- CsPt2Si2 (space group Fmmm): r2SCAN meta-GGA bulk modulus 41 GPa
- NiFe2InTe3 (space group C2/m): r2SCAN meta-GGA bulk modulus 36 GPa
- Ca2MgScAlSiO8 (space group P21/m): r2SCAN meta-GGA bulk modulus 115 GPa
- PdNb9S16 (space group P-3m1): r2SCAN meta-GGA bulk modulus 82 GPa
- RbBe2(BO3)F2 (space group R32): r2SCAN meta-GGA bulk modulus 56 GPa
- SrCd2As2 (space group P-3m1): r2SCAN meta-GGA bulk modulus 53 GPa
- CsPa3O2N4 (space group P-3m1): r2SCAN meta-GGA bulk modulus 128 GPa
- Ir6BeZnGa4 (space group P4mm): r2SCAN meta-GGA bulk modulus 250 GPa
- BaLa3Ga4 (space group Pmmn): r2SCAN meta-GGA bulk modulus 29 GPa
- La3NTe3 (space group Pnma): r2SCAN meta-GGA bulk modulus 43 GPa
- Mg2V2O7 (space group C2/c): r2SCAN meta-GGA bulk modulus 59 GPa
- MgRe2N4 (space group Pnnm): r2SCAN meta-GGA bulk modulus 215 GPa
- K4Li3Tl2Ga3F18 (space group R-3m): r2SCAN meta-GGA bulk modulus 51 GPa
- infinite-layer SrFeO2 (space group P4/mmm): r²SCAN+U bulk modulus 116 GPa
- La11AgAl6B60 (space group P4/mmm): r2SCAN meta-GGA bulk modulus 156 GPa
- AgVOF4 (space group P21/c): r2SCAN meta-GGA bulk modulus 27 GPa